DFT results

With an optimally tuned hybrid (PBE-based, with a spin-orbit correction), we obtain for LiBiCl4 (I4_1/a) a theoretical excess of the least direct gap over the band gap, by the optimally tuned hybrid of 0.00 eV. Calculations on CsGaTe2 (C2/c) with an optimally tuned hybrid (PBE-based, with a spin-orbit correction) yield a theoretical excess of the least direct gap over the band gap, by the optimally tuned hybrid of 0.36 eV. With an optimally tuned hybrid (PBE-based, with a spin-orbit correction), we obtain for CdAl2SiN4 (Pmn2_1) a theoretical excess of the least direct gap over the band gap, by the optimally tuned hybrid of 0.27 eV. With an optimally tuned hybrid (PBE-based, with a spin-orbit correction), we obtain for HfGe4S6 (P-1) a theoretical excess of the least direct gap over the band gap, by the optimally tuned hybrid of 0.17 eV.